Calculated properties

When RhTi<sub>2</sub> (I4/mmm, No. 139) (-1% uniaxial strain along [001]) is calculated with hybrid DFT (HSE06), the volume is 15.0 Å^3/atom.